[NbOF4(OH)]²⁻ in aqueous solution (octahedral, spin multiplicity 1) was studied in B3LYP-D4/C-PCM with no outer waters, where its shortest Nb–F bond length equals 1.983 Å, its longest Nb–F bond distance equals 2.109 Å, its Nb–O distance (terminal oxo) equals 1.764 Å and its Nb–O(hydroxide) bond distance equals 1.989 Å. Within B3LYP-D4/C-PCM with no outer waters, [NbOF2(OH)3]²⁻ in aqueous solution (octahedral, spin multiplicity 1) is found to have a shortest Nb–F bond length of 2.025 Å, a longest Nb–F bond distance of 2.132 Å, a Nb–O distance (terminal oxo) of 1.768 Å, a smallest Nb–O bond length to a hydroxido ligand of 2.018 Å and a greatest niobium–oxygen distance to coordinated OH⁻ of 2.025 Å.